Calculated properties

amorphous Si₂N₂O with one added Al atom, charge state q = +3, electron chemical potential at midgap, average over the cells' most stable sites; r²SCAN (remark: not checked against measurements; a learned potential made the glass; the guest binds to a flaw of the glass in some cells); heat of solution relative to bulk Al: 2.63 eV; incorporation energy relative to an isolated Al atom: -0.96 eV
the coincidence interface of Mo(110) with Ru(0001), matched at 15:16 surface cells, rotated by 24.7°, Ru strained by 3% and 0.9%; r2SCAN+rVV10 (remark: the same calculation in r2SCAN missed its lab check; an idealized interface); work of adhesion: 5.67 J/m²
gas-phase dissociative ionization e⁻ + Si(NH2)(NMe2)3 → Si(NMe2)3 + NH2⁺ + 2 e⁻; ωB97M-V//ωB97X-D3(BJ) (remark: not checked against measurements); reaction threshold energy from thermochemistry at 0 K: 15.94 eV
the gas-phase oxidative addition Rh(C2H4)2(acac) + NH3 → RhH(C2H4)2(acac)(NH2), acac: acetylacetonate; ωB97X-D3(BJ); Rh Hirshfeld charge (product): 0.44 e
zinc blende BP; r2SCAN+rVV10//rev-vdW-DF2 (remark: not checked against measurements); formation free energy at 200 °C with harmonic phonons, referenced to α-boron and black phosphorus: -0.469 eV per atom; formation free energy at 300 °C with harmonic phonons, referenced to α-boron and black phosphorus: -0.464 eV per atom; formation free energy at 400 °C with harmonic phonons, referenced to α-boron and black phosphorus: -0.458 eV per atom
unsupported (001) thin film of brookite-phase TiO₂ with 6 cation layers, indexed with a = 9.2 Å, b = 5.4 Å, c = 5.1 Å, coverage of 5 H₂O per 50 Å² on each surface; r2SCAN+rVV10 (remark: not checked against measurements; some molecules are loosely bound and turn easily; sensitive to the arrangement of H); average net cation charge from Bader analysis in cation layer 1, counted from the termination with the higher vacuum level: 2.35 e; average net cation charge from Bader analysis in cation layer 2, counted from the termination with the higher vacuum level: 2.35 e; average net cation charge from Bader analysis in cation layer 3, counted from the termination with the higher vacuum level: 2.35 e; average net cation charge from Bader analysis in cation layer 4, counted from the termination with the higher vacuum level: 2.35 e; average net cation charge from Bader analysis in cation layer 5, counted from the termination with the higher vacuum level: 2.35 e; average net cation charge from Bader analysis in cation layer 6, counted from the termination with the higher vacuum level: 2.35 e
gas-phase reaction SnCl3(OMe) → SnCl2(OMe) + Cl; CCSD(T)//PBE0-D3(BJ); bond strength as the dissociation enthalpy at T = 298 K: 350.7 kJ mol⁻¹
V_Si near the fully strained Si₀.₇₅Ge₀.₂₅/Si(001) heterointerface, depth 3.4 Å in Si₀.₇₅Ge₀.₂₅ from interface 1, 4 Si nearest neighbours; HSE (remark: one site in one model; this method missed its lab check); A_iso(29Si) of the atom with the highest spin population, q = +1: -235.8 MHz
AlB₂ (space group P6/mmm, #191), r2SCAN-relaxed structure; HSE06 + Boltzmann transport with a constant relaxation time (remark: the same calculation in r2SCAN missed its lab check on Hall coefficients for a constant mean free path); low-field Hall coefficient R_0 for H ∥ a at T = 295 K: -1.37 ×10⁻¹⁰ m³/C; R_H (ordinary, B → 0, B ∥ c, T = 295 K, negative if electron-like): 0.511 ×10⁻¹⁰ m³/C; ordinary R_H at 295 K (low-field limit, directional average, negative if electron-like): -0.741 ×10⁻¹⁰ m³/C
Re (space group P63/mmc), H migration by the interstitial mechanism, no tunneling, in the slowest direction, within the (001) plane; PBEsol + harmonic transition-state theory on rescaled r2SCAN geometries and vibrations (remark: the same calculation in r2SCAN missed its lab check on activation energies); log₁₀ D (D in m²/s) at 100 °C: -17.9; log₁₀ D (D in m²/s) at 400 °C: -12.6; log₁₀ D (D in m²/s) at 800 °C: -10.2; diffusion E_a (local Arrhenius slope, 400 °C): 0.87 eV; base-10 logarithm of the Arrhenius prefactor for diffusion in m²/s at 400 °C: -6.1
Si₀.₅Ge₀.₅(100)-(2×1):H surface (initially one H per dimer atom) with HF added at a coverage of 3.3 nm⁻², recoil ejection of GeH2 from the surface, 1.22 nm² cell, 0 K, one simulation of a 6.368 eV kick along the outward normal to the whole GeH₂ unit, which is anchored by 2 Ge-Si bonds and whose Ge sits 3.16 Å below the top atom; r2SCAN molecular dynamics; Δz(GeH₂, t = 309.34 fs): 3.5 angstrom; Δz(GeH₂, t = 405.34 fs): 4 angstrom; Δz(GeH₂, t = 510.34 fs): 4.5 angstrom; Δz(GeH₂, t = 627.34 fs): 5 angstrom
Si-I, V_Si-Fᵢ complex, charge 0, spin 1/2, about Cs symmetry, nucleus: Si with 4 Si at 2.35 to 2.36 Å, 5.82 Å from the atom with the most spin; DD-PBE0 on HSE06 geometries; site spin magnetisation (Voronoi-cell integration): 0.019 electrons
reaction Rh(cod)(Cp)* → Rh(cyclo[CCHCHCHCH])(cod)* + H* on Rh(111), cod: 1,5-cyclooctadiene; harmonic transition-state theory on r2SCAN+rVV10//rev-vdW-DF2 (remark: the same calculation in rev-vdW-DF2 missed its lab check on barriers; the slab's lower magnetic state isn't used); log10(k_f/s⁻¹) at 200 °C: 8.5; log10(k_f/s⁻¹) at 300 °C: 9.3; log10(k_f/s⁻¹) at 400 °C: 9.8; log10 of the reverse reaction rate per site in s⁻¹ at unit coverages and 300 °C: -9.6; reactive sticking coefficient at 300 °C (log10): 0.0
SiH2Cl adsorbed on Si-terminated tetragonal MoSi2(112) precovered with 12.1 O per nm², 1.24 nm² cell; RPBE//rev-vdW-DF2 (remark: the same calculation in rev-vdW-DF2 missed its lab check on clean surfaces; the surface itself rearranges; the layer has a lower arrangement that the search missed; may include a further rebuilding of the surface); ΔE_form with SiH₄, HCl and H₂ gases as the energy reference: -0.33 eV
interstitial chlorine in amorphous indium zinc oxide (In:Zn = 1:3), charge -1, as a chloride ion, with Cl bonded to Zn at 2.37 Å, Zn at 2.56 Å, Zn at 2.73 Å, Zn at 2.74 Å, Zn at 2.79 Å, Zn at 2.84 Å; r²SCAN (remark: a learned potential made the glass); highest harmonic vibrational frequency of the defect atoms (host fixed): 253 cm⁻¹; q_Bader of that Cl: -0.69 e
amorphous InGaZnO4 of low density (5.24 g/cm³), O atom (bonded to 1 In, 1 Ga and 2 Zn at 1.87 to 2.29 Å), defect-free, quenched sample 1; r²SCAN (remark: such values missed their lab check; a learned potential made the glass); C_Q(¹⁷O): 1.97 MHz; asymmetry parameter of the nuclear quadrupole interaction: 0.22
fluorite CaF₂, Pᵢ; HSE (remark: the guest may have taken a host atom's site; this charge state isn't settled); distance between P and its nearest neighbor Ca in the -2 charge state: 2.59 angstrom
pristine (001) facet of m-HfO₂, C atom (in C2H3O; bonded to 3 H and C) of reacted acetic acid (split into C2H3O (on Hf and O) and OH (on Hf)), coverage = 0.95/nm2; r2SCAN ΔSCF on r2SCAN+rVV10 geometries (remark: its lab check passed, but had no case like this; the surface is metastable, as it has a lower form; other products may be lower); binding energy E_b of the carbon 1s level with respect to the vacuum level of the surface without adsorbates (calibrated to one measured line): 291.14 eV
N_O near the a-HfO₂/a-InGaZn₄O₇ interface, 2.7 Å deep in a-InGaZn₄O₇, measured from interface 1; HSE (remark: one site in one model; a metastable level; the glass itself may hold the carrier; includes a wider rearrangement of the stack; this method missed its lab check); Fermi level above the amorphous InGaZn₄O₇ VBM at which charge states +2 and +1 have equal formation energy: 2.15 eV
splitting of the silicon model compound Si(SiH₃)F₂-SiH₃ at the Si-Si bond by the H₂F₃⁻ anion in water, with 3 extra explicit water molecules and 1 M etchant, via an associative route; ωB97M-V/C-PCM//B3LYP-D4 (remark: this method missed its lab check); Gibbs free energy of association of the separated reactants into the reactant complex at 25 °C: 19.5 kJ mol⁻¹; Gibbs energy change from the separated reactants to the first intermediate (adduct) at 25 °C: 3.8 kJ mol⁻¹; free energy of intermediate 2, with the bond cleaved and a new group on the centre, relative to the isolated reactants at 25 °C: 67.5 kJ mol⁻¹; ΔG‡(TS3) relative to separated reactants (Si–F formation + 3 H transfers, 25 °C): 66.2 kJ mol⁻¹; relative free energy of the product complex (PC) at 25 °C, with the sum of the isolated reactants set to zero: -125.6 kJ mol⁻¹
clean RuAl(110) slab, surface Al atom (bonded to 6 Ru and 3 Al, and to Ti of the adsorbate; 0.2 Å below the adsorbate-free surface's top heavy atom; one of 2 alike) beside intact adsorbed TiI4, coverage = 1.00/nm2; PBEsol ΔSCF on r2SCAN+rVV10 geometries (remark: its lab check passed, but had no case like this; partly dissociated, with a bond stretched by over 18%; its calibration, in a metal, may not carry over; at best metastable, as a reacted form is lower); Al 2p3/2 XPS peak position on a Fermi-referenced binding-energy scale calibrated with one measured line: 71.62 eV
gaseous ZrCl3(NH2), name: amidotrichlorozirconium; binary-encounter-Bethe (BEB) theory on Hartree-Fock orbitals with an ωB97M-V threshold (remark: not checked against measurements; Hartree-Fock's electronic state may differ from DFT's); total ionization cross section at an incident electron energy of 12 eV: 0.167 Å²; total ionization cross section at an incident electron energy of 15 eV: 1.57 Å²; total ionization cross section at an incident electron energy of 20 eV: 5.36 Å²; total ionization cross section at an incident electron energy of 30 eV: 10.2 Å²; total ionization cross section at an incident electron energy of 50 eV: 14.2 Å²; total ionization cross section at an incident electron energy of 70 eV: 15.1 Å²
trisilylamine adsorbed on bare TiN(111), ending in Ti, molecularly adsorbed at 1.08 per nm²; r2SCAN+rVV10 (remark: this method missed its lab check; may include a change of the slab's magnetic state; the slab's magnetism is unchecked; the slab's magnetism is probably much exaggerated; at best metastable, as a reacted form is lower in r2SCAN+rVV10); adsorption energy E_ads (negative = exothermic): -6.75 eV
amorphous InGaO_x (In/Ga = 2/1), Ga atom (neighbours O at 1.81, 1.86 and 1.87 Å; nearest metal Ga at 3.12 Å; 1.83 Å from the defect) with the most spin in its sphere at an O vacancy (charge +1; the missing O was bonded to 2 In and 1 Ga; nearest metals Ga at 1.8 Å, In at 2.2 Å, In at 2.6 Å, In at 3.2 Å and In at 3.4 Å); LAK on r2SCAN geometries (remark: not checked against measurements; a learned potential made the glass; it may ionize in a larger cell; the isotropic part lacks core polarization; this form is never the stable one in HSE06); ⁶⁹Ga isotropic HFC constant: 1421 MHz; smallest-magnitude principal component of the ⁶⁹Ga HFC tensor: 1357 MHz; intermediate-magnitude principal value of the ⁶⁹Ga hyperfine tensor: 1360 MHz; ⁶⁹Ga hyperfine tensor eigenvalue of greatest magnitude: 1544 MHz
layered hexagonal (held flat) Al0.67Sc0.33N with La on 12.5% of the cation sites, stress-free, one quasi-random Al26Sc16La6N48 cell; r2SCAN+rVV10; volume per cation: 24.44 Å³; unit-cell c/a ratio: 1.216
amorphous oxide with a metal composition of In:Ga:Zn = 2:1:1, O atom (bonded to 4 In; 2.90 Å from the defect) at an O vacancy (charge 0; the missing O was bonded to 2 In and 1 Ga; nearest metals In at 1.6 Å, In at 1.8 Å, In at 2.7 Å, Ga at 2.8 Å and Ga at 3.4 Å); r²SCAN (remark: such values missed their lab check; a learned potential made the glass); C_Q(¹⁷O): 3.76 MHz; asymmetry parameter of the nuclear quadrupole interaction: 0.69
amorphous Al₂O₃ film with TiN(001) top and bottom electrodes and 5.2 × 10¹⁴ cm⁻² of extra oxygen, N atom (bonded to 1 N at 1.35 Å and 3 Ti at 1.94 to 2.20 Å; bonded to the added N; in the electrode's outer plane) at interstitial N (1.0 Å outside the electrode's outer plane) in a stack; PBEsol ΔSCF on r2SCAN geometries (remark: atoms' shifts narrowly missed their lab check; one small model of the interface; the stack has a lower, rebuilt form; includes a wider rearrangement of the stack; atoms move off their sites); Fermi-level-referenced N 1s binding energy (calibrated with one measured line): 398.15 eV; N 1s CLS vs. the average BE in the defect-free electrode interior: 0.65 eV; N 1s initial-state shift with respect to the average binding energy in the electrode interior of the defect-free stack: 0.57 eV; N 1s BE shift due to core-hole screening, relative to the mean line inside the electrode with the defect absent: 0.08 eV
amorphous oxide with a metal composition of In:Ga:Zn = 4:1:1, O atom (bonded to 3 In and 1 Zn at 2.09 to 2.28 Å), non-defective cell, melt-quench realization 4; r²SCAN (remark: such values missed their lab check; a learned potential made the glass); C_Q(¹⁷O): 1.45 MHz; asymmetry parameter of the nuclear quadrupole interaction: 0.43
amorphous InGaO_x (In/Ga = 1/1), H atom (neighbours Ga at 1.64 Å (which has 4 O), In at 2.14 Å (5 O); nearest O at 2.49 and 2.56 Å) at an O vacancy holding one H (charge 0; as H on metal; the missing O was bonded to 1 In and 2 Ga; nearest metals In at 1.6 Å, Ga at 2.0 Å, Ga at 2.7 Å, Ga at 3.5 Å and In at 3.7 Å); r²SCAN (remark: not checked against measurements; a learned potential made the glass; this form is never the stable one in HSE06); isotropic hyperfine constant A_iso of ¹H: 15.2 MHz; ¹H A-tensor principal value (smallest by absolute value): 13.2 MHz; intermediate-magnitude principal value of the ¹H hyperfine tensor: 14.0 MHz; ¹H HFCC (largest-magnitude principal component): 18.4 MHz
gaseous C6H5S (SMILES [S]c1ccccc1); ωB97M-V//ωB97X-D3(BJ) (remark: not checked against measurements; a ground state's spin is unsure); IP_ad: 8.41 eV
NaCu₄S₄ (space group P-3m1, #164), r2SCAN-relaxed structure; r2SCAN + Boltzmann transport with a constant mean free path (remark: this method missed its lab check; so anisotropic that a polycrystal's value can lie far from the mean; numerically unsure, as it hardly conducts in one direction); apparent carrier concentration from the magnitude of the mean Hall coefficient at 295 K: 0.799 ×10²² cm⁻³
gas-phase reaction AsEt → As + Et; a collision-limit estimate on CCSD(T)//PBE0-D3(BJ) (remark: not checked against measurements); log10 of an upper bound on the high-pressure rate constant in s⁻¹ at 200 °C: -6.9; log10 of an upper bound on the high-pressure rate constant in s⁻¹ at 300 °C: -2.8; log10 of an upper bound on the high-pressure rate constant in s⁻¹ at 400 °C: 0.1